Computed values

When SiS2 (Ibam) is measured, the density is 2020 kg/m³ (298 K). rev-vdW-DF2 gives SiS2 [#14] a density of 2.24 g/cm³ and an energy above competing phases of -412 meV/atom.
r²SCANh predicts that Cd7Ga8SnP8S8 [#1] has a formation energy of -0.59 eV/atom.
r²SCAN predicts that YIn3S6 [#146] has a net magnetic moment of 0.00 μB/atom.
r²SCANh predicts that AgGa24B7N32 [#1] has a volume of 10.4 Å³/atom.
r²SCAN predicts that a V6GeSi(111) slab [#200] has a work function of 3.96 eV.
r²SCAN+rVV10 gives IrCd7In16Ge8As32 [#42] a shear modulus of 29 GPa and a Young's modulus of 74 GPa.
r²SCAN+rVV10 predicts that Sc9Te2 [#36] has a largest atomic moment of 0.20 μB, a magnetisation of 0.00 T and a size of the spin polarisation at Fermi level of 1 %.
r²SCAN gives a FeCo5Ga6(110) slab [#71] a work function of 4.52 eV.
r²SCAN gives the neutral oxygen vacancy in Ag2ZnSiO4 [#7] a change of the net moment by a vacancy of 0.00 μB.
r²SCAN gives a full-Heusler Fe2NbGa(110) slab [#225] an adsorption energy of whole CH4 in r2SCAN of -0.12 eV.
r²SCAN predicts that Mg2GeSe4 [#62] has an energy of the cheapest swap of two unlike atoms of 1.90 eV.
r²SCAN+rVV10 gives BaLa2PtO5 [#127] a bulk modulus of 129 GPa.